Calculated properties

Compound & Space group & System & Functional & Result \\
\hline
cubic Ag3SbO4 & P-43n & -1% uniaxial strain along [110] & r2SCAN & DOS near E_F (about ±0.4 eV) 0.381 states/eV per atom; E_strain 0.107 meV atom⁻¹; uniaxial stress σ (positive in tension) -0.199 GPa \\
orthorhombic Sc9Ni2Pd & Immm & - & optB88-vdW & DOS near E_F (about ±0.4 eV) 1.061 states/eV per atom \\